Computed values

* a single Ir adatom at a B step (with a triangular microfacet), with Ag in every second site of its edge, of Ir(111): r2SCAN+rVV10 (remark: this method missed its lab check on metal adatoms; the added element's arrangement is assumed; one such structure, met by chance) adsorption energy referenced to the free atom, for the incorporated or reconstructed state -7.825 eV
* single Co adatom on a 1-ML pseudomorphic Cu overlayer on Mo(110): r2SCAN+rVV10 (remark: this method missed its lab check on metal adatoms; the added element's arrangement is assumed; one such structure, met by chance) adsorption energy referenced to the free atom, for the incorporated or reconstructed state -4.062 eV